A Si dangling bond (backed by two Ge and one Si) with added F (charge 0; at the Si0.75Ge0.25/SiO2 interface at the channel's lower face; nearest its centre are F at 0.8 Å, Si at 0.8 Å and Ge at 2.7 Å) in a stack of HfO$_2$/SiO$_2$/strained-Si$_{0.75}$Ge$_{0.25}$(001) stack (Si in-plane lattice parameter) was studied in PBEsol on HSE06 geometries (remark: atoms' shifts narrowly missed their lab check; one small model of the interface; the alloy is an ordered stand-in), where its defect-induced initial-state O 1s core-level shift for one atom 4.2 Å from the defect center equals -0.01 eV and its initial-state contribution to the defect-induced Si 2p binding-energy shift ΔE$_B$, averaged over 2 atoms at a distance of 4.3 Å from the defect center equals 0.04 eV.
A C atom (in C2H6In; bonded to 3 H and In; one of 2 alike) of the adsorbed product of the step O-H* + InMe3 → O-InMe2* + CH4 on SnO$_2$(110) (rutile), hydroxylated, with 4.7 terminal OH/nm² and 4.7 bridging OH/nm² (adsorbed at an areal density of 0.78/nm²) was studied in PBEsol ΔSCF on r²SCAN+rVV10 geometries (remark: its lab check passed, but had no case like this; the product may have lower forms), where its C 1s binding energy (referenced to the vacuum level of the adsorbate-free surface, calibrated to one measured line) equals 288.81 eV.
wurtzite-structure ZnO with 8.33% cation-site occupancy by scandium and 4.17% charge-compensating metal-site vacancies (cell and ions relaxed to zero stress, single Zn$_{42}$Sc$_4$O$_{48}$ SQS cell) was studied in r²SCAN+rVV10, where its average Z*$_{Born}$(Zn) for directions perpendicular to c equals 2.07 e, its Z*$_{33}$(Zn), mean, with axis 3 along c equals 2.10 e, its average Z*$_{Born}$(Sc) for directions perpendicular to c equals 3.22 e, its Z*$_{33}$(Sc), mean, with axis 3 along c equals 3.55 e, its average Z*$_{Born}$(O) for directions perpendicular to c equals -2.08 e and its Z*$_{33}$(O), mean, with axis 3 along c equals -2.14 e.
Within PBEsol ΔSCF on r²SCAN+rVV10 geometries, a Zr atom (in Cl3Zr; bonded to 3 Cl, and to 3 O of the surface) of the adsorbed product of the step O-H* + ZrCl4 → O-ZrCl3* + HCl on hydroxylated β-Ga$_2$O$_3$(010) (5.8 terminal OH/nm², 5.8 bridging OH/nm²) (adsorbed at an areal density of 0.73/nm²) (remark: not checked against measurements; the product may have lower forms; less sure for a transition metal in a compound) is found to have a zirconium 3d5/2 core-electron binding energy shift (ΔCEBE) from Zr bonded to 4 Cl in gaseous ZrCl$_4$ of -1.98 eV.
missing oxygen atom in amorphous In-Ga-Zn oxide with In, Ga and Zn in the atomic ratio 2:1:1 was studied in DD-PBE0 (remark: a learned potential made the glass; not checked against measurements), where its spread (σ) between samples of the ε(+2/0) level, each charge at its own most stable site equals 0.16 eV.
Within HISS, C on Si's site next to interstitial Co in diamond cubic Si (Fd-3m) (net spin 2 μB at charge +1 and 1 μB at charge 0) (remark: the pair isn't bound at some charges; this method missed its lab check) is found to have an E(0/+) - E$_{VBM}$ of 0.94 eV and an E$_{CBM}$ - E(0/+) of 0.48 eV.
Ag migration by the vacancy mechanism in RhAl (Pm-3m) (on Al's site, paired with a vacancy of Al) was studied in r²SCAN, where its Q$_{Bader}$(Ag), lowest-energy state equals -0.11 e, its local magnetic moment on Ag in the most stable configuration equals 0 μ_B, its ΔV$_{rel}$ (ground state) equals -1.6 Å^3, its closest Ag-Rh contact in the lowest-energy structure equals 2.66 angstrom and its closest Ag-Al contact in the lowest-energy structure equals 2.93 angstrom.
Within HSE06 ΔSCF on r²SCAN+rVV10 geometries, a Cl atom (bonded to Nb, and to Hf of the surface) of intact adsorbed NbCl5 on amorphous HfO$_2$ surface at a coverage of 6.7 OH per nm² (adsorbed at an areal density of 0.84/nm²) (remark: not checked against measurements; one small patch, and a learned potential made the glass; a bond of the surface opens) is found to have a Cl 2p3/2 chemical shift referenced to gas-phase NbCl$_5$, mean of 5 Cl bonded to Nb of -2.64 eV.
gaseous La(NH2)(OEt)2 (name: amidodiethoxolanthanum) was studied in ωB97M-V without VV10//ωB97X-D3(BJ), where its electric dipole moment equals 2.14 D.
F at a vacancy trap on the C sublattice of Ta$_2$C (P$\bar{3}$m1, no. 164) was studied in r²SCAN+rVV10 on rescaled r²SCAN geometries (remark: not checked against measurements), where its log₁₀ c$_v$ for 50% F trapping at 100 °C (c$_v$ in vacancies per host atom) equals -15.6, its log₁₀ c$_v$ for 50% F trapping at 400 °C (c$_v$ in vacancies per host atom) equals -9.1 and its log₁₀ c$_v$ for 50% F trapping at 800 °C (c$_v$ in vacancies per host atom) equals -6.2.
Within r²SCAN on HSE06 geometries, N on As's site next to O on As's site in zinc-blende GaAs (F-43m) (charge 0, spin 1/2, about Cs symmetry, nucleus: Ga with 4 As at 2.45 to 2.46 Å, 4.06 Å from the atom with the most spin, mean of 2 alike) (remark: this charge is never the stable one; the isotropic part lacks core polarization; in a test radical the isotropic part was over 25% off the all-electron value) is found to have an A$_{iso}$(⁶⁹Ga) of 85.3 MHz and an anisotropic part (A∥ − a$_{iso}$)/2 of the ⁶⁹Ga hyperfine interaction of 5.58 MHz.
The H$_\text{i}$–P$_\text{Si}$ center in alpha-quartz SiO$_2$ (spin magnetic moments of 1 and 0 μB in charge states -1 and -2, respectively, metastable in charge state -2) was studied in HISS (remark: one charge is never the lowest (negative U); a lower electronic state was found; the pair isn't bound at some charges; one vibration describes it poorly; such barriers missed their lab check, and real ones can be far lower), where its classical barrier to electron trapping by the defect in charge state -1, from configuration-coordinate curves equals 0.52 eV and its Marcus barrier height for electron trapping at the defect with charge -1 equals 0.38 eV.
Within r²SCAN, an O atom (bonded to 3 Ga; 2.65 Å from the defect) at an O vacancy with one H 2.9 Å away (charge -1; as H on metal; the missing O was bonded to 3 Ga; the metals nearest to the vacant site are Ga at 1.5 Å, Ga at 1.6 Å, Ga at 2.1 Å, Ga at 3.1 Å and Ga at 3.5 Å) in gallium zinc oxide (amorphous, 5 Ga per 1 Zn) (remark: such values missed their lab check; a learned potential made the glass; metals trap two of the electrons) is found to have a ¹⁷O quadrupole coupling constant (C_Q) of 6.35 MHz and an asymmetry parameter η of the electric field gradient tensor of 0.30.
A Cl atom (bonded to Sn, and to Ti of the surface; one of 4 alike) of intact adsorbed SnCl4 on pristine TiN(100) (adsorbed at an areal density of 0.86/nm²) was studied in r²SCAN+rVV10, where its r(Cl-Sn) equals 2.64 angstrom, its bond length between adsorbate Cl and surface Ti equals 2.51 angstrom and its z − z(top heavy atom of the adsorbate-free surface) equals 2.5 angstrom.
Within RPBE//rev-vdW-DF2, Si$_3$H$_8$(ads) → SiH$_3$SiH$_2$(ads) + SiH$_3$(ads) on Si-terminated MoSi$_2$(112) (tetragonal phase) precovered with 6.5×10¹⁴ Br atoms/cm² (cell cross-section 1.24 nm^2) (remark: the layer has a lower arrangement that the search missed; the barrier may be too high, as the path starts above the reactants' lowest state; the surface itself rearranges; the layer rearranges into a higher form than its reference, and a lower one may exist) is found to have an E$_{TS}$ relative to the gas-phase reactant of 3.31 eV and a ΔE$_a$,app (covered − clean), with gas-phase reference states of 2.28 eV.
Within PBEsol on HSE06 geometries, a Cd$_\text{Si}$ center in zinc blende SiGe (F$\bar{4}$3m, no. 216) (an ordered alloy, charge -1, spin 1/2, about Cs symmetry, nucleus: Si with 4 Ge at 2.40 Å, 5.95 Å from the atom with the most spin, mean of 2 alike) (remark: sensitive to the k-mesh; the isotropic part lacks core polarization) is found to have an isotropic hyperfine constant a(²⁹Si) of -8.17 MHz and an axial spin-dipolar term b of the ²⁹Si A-tensor (A∥ = a$_{iso}$ + 2b) of -2.01 MHz.
Within PBEsol, the band of the symmetric B-H stretch of BH2 bonded to two Ge (one mode per cell) at the reacting site after the step B2H6(g) → BH3* + BH3(g) (at the two atoms of one dimer (bare Ge and bare Ge)) on otherwise H-covered Ge(001)-2×1 (2.6 nm² cell) (remark: the product may have lower forms) is found to have a harmonic vibrational frequency of 2463 cm-1.
Within r²SCAN with HSE06 band edges, a Sb$_\text{Ga}$ center in Ga$_7$AlAs$_8$ (F$\bar{4}$3m, no. 216) (alloy with ordered site occupancy, 4a crystallographic site with 4 adjacent arsenic atoms, 2.46 Å away on average, μ$_i$ set to the energy per atom of each pure element) (remark: not checked against measurements) is found to have a defect formation energy at mid-gap of 2.51 eV and a most stable charge state with the Fermi level at midgap of 1 e.
An O atom (bonded to 1 Ga and 3 Zn; 3.64 Å from the defect) at interstitial H (charge -1; as a hydroxyl; nearest metals Zn at 2.4 Å, Zn at 2.4 Å, Zn at 2.6 Å, Zn at 2.7 Å and Zn at 3.2 Å) in gallium zinc oxide (amorphous, 1 Ga per 1 Zn) was studied in r²SCAN (remark: not checked against measurements; a learned potential made the glass; metals trap two of the electrons; includes a lasting rearrangement of the glass; without the cell's charged background, about 0.2 eV higher per unit of positive charge; with the core hole its sign may differ), where its O 1s XPS binding energy shift (initial-state approximation) referenced to the mean of all O sites in the defect-free film equals 0.30 eV and its O 1s binding energy shift in the initial-state approximation, relative to the same atom without the defect equals 0.05 eV.
An In atom (bonded to 5 O; 2.74 Å from the defect) at an O vacancy (charge 0; the missing O was bonded to 3 In and 1 Zn; nearest metals Zn at 1.8 Å, In at 1.8 Å, In at 2.5 Å, In at 2.7 Å and Zn at 3.8 Å) in indium zinc oxide (amorphous, 2 In per 1 Zn) was studied in r²SCAN (remark: not checked against measurements; a learned potential made the glass; with the core hole its sign may differ), where its In 1s XPS binding energy shift (initial-state approximation) referenced to the mean of all In sites in the defect-free film equals 0.54 eV and its In 1s binding energy shift in the initial-state approximation, relative to the same atom without the defect equals 0.27 eV.
Cl diffusion along the Σ9 (114)[1$\bar{1}$0] STGB in fcc Rh was studied in r²SCAN (remark: this method missed its lab check), where its energy of substitutional Cl above the most favourable Cl configuration there equals 0.00 eV, its relative stability of the Cl_Rh–V_Rh pair (energy above the most stable Cl state there) equals 0.40 eV and its energy of the Cl interstitial/interstitialcy relative to the lowest-energy Cl configuration there equals 0.84 eV.
Within LDA, polar Pca2₁ HfO$_2$ containing La on 6.25% of cation sites together with compensating O-site vacancies on 1.56% of O sites ((001) thin film under 0% epitaxial strain, equal biaxial, one Hf$_{30}$La$_2$O$_{63}$ SQS supercell, single-domain, Cartesian 1 along the longest lattice vector of the polar cell, 3 along +P with fluorite as the zero of polarization) (remark: not checked against measurements) is found to have an elastic stiffness C$_{44}$ of 91 GPa, an elastic stiffness C$_{55}$ of 88 GPa and an elastic stiffness C$_{66}$ of 123 GPa.
Within r²SCAN, the rearranged defect that replaces one Al with C in Pd$_2$Al$_3$ (P$\bar{3}$m1, no. 164) is found to have a Δr(C, nearest ideal Pd site) of 1.00 angstrom.
Within r²SCAN, tetragonal (P42/nmc) HfO2 with Ca on 6.25% of the cation sites and W on 6.25% of the cation sites (stress-free, one quasi-random Hf28Ca2W2O64 cell) (remark: the same calculation in r2SCAN+rVV10 missed its lab check; the tetragonal cell is distorted, and is tetragonal only on average) is found to have an energy above the polar orthorhombic phase (Pca2_1) of 17.4 meV per formula unit.